Computed values

NaLiI6O16 [P-4], neutral O monovacancy (site 2 of 4), 24-atom supercell, referenced to the pure elements
functional: PW91
remark: doubtful: it includes the strain energy of another functional's geometry
defect formation energy: 0.85 eV

InPS4 [I-4], neutral S interstitial, 30-atom supercell, referenced to the pure elements
functional: DFT-PBE
defect formation energy: 1.01 eV

GaAlP2 [P-4m2], neutral P on the Al site, 32-atom supercell, referenced to the pure elements
functional: SevenNet-0+D3(BJ) (machine-learned potential)
defect formation energy: 1.64 eV

Ga2AlAs3 [I-4m2], neutral Cu interstitial, under +1% of biaxial strain in the (001) plane, 30-atom cell, from the pure elements
functional: DFT-PBE
defect formation energy: 1.72 eV